Calculated properties

We ran r2SCAN on the 11 non-hydroxyl O atoms (those within 4 Å of the defect) at interstitial H (charge -1; as a hydroxyl; nearest metals Ga at 2.3 Å, Ga at 2.5 Å, In at 2.7 Å, In at 2.9 Å and Ga at 2.9 Å) in a-InGaZnO4 model prepared by cooling at 3 K/ps (remark: not checked against measurements; a learned potential made the glass; it may ionize in a larger cell; metals trap two of the electrons, and in HSE06 such forms are almost never as stable as charge +1; includes a lasting rearrangement of the glass; without the cell's charged background, about 0.2 eV higher per unit of positive charge) and found that its initial-state contribution to the mean oxygen 1s binding-energy shift from the same atoms in the absence of the defect is -0.04 eV.